First-principles data

HfNbC2 [P63/mmc] / r2SCAN / TDDFT absorption depth at 30.4 nm 7.2 nm / TDDFT absorption depth at 58.4 nm 7.3 nm / 30.4 nm reflectivity calculated with time-dependent DFT 2.75 % / 58.4 nm reflectivity calculated with time-dependent DFT 29.4 %
WRe8C [R3m] / r2SCAN / TDDFT absorption depth at 30.4 nm 31.4 nm / TDDFT absorption depth at 58.4 nm 4.2 nm / 30.4 nm reflectivity calculated with time-dependent DFT 0.27 % / 58.4 nm reflectivity calculated with time-dependent DFT 47.9 %
rutile GeO2 [P42/mnm] / r2SCAN / TDDFT absorption depth at 30.4 nm 16.8 nm / TDDFT absorption depth at 58.4 nm 5.3 nm / 30.4 nm reflectivity calculated with time-dependent DFT 1.46 % / 58.4 nm reflectivity calculated with time-dependent DFT 23.8 %